Calculated properties

- rhombohedral Co3 Ta1 [R-3m], under uniaxial strain of +3% in the [0001] direction: MACE-MPA-0 (machine-learned potential) strain energy Es 10.30 meV per atom, axial stress under uniaxial loading (tensile positive) 8.859 GPa
- hexagonal Mo1 S8 V2 W1 [P-6m2], +1.5% equibiaxial strain in (0001): LDA (remark: doubtful) strain energy Es 6.628 meV per atom, ⟨σ∥⟩ (tension positive) 4.142 GPa